6H-silicon carbide, sheared by +3.6% between the [112̄0] and [11̄00] axes / HSE06 / theoretical VBM–CBM gap: 2.6 eV; vs experiment: unstrained SiC (6H, P63mc): band gap 3.0 eV (300 K)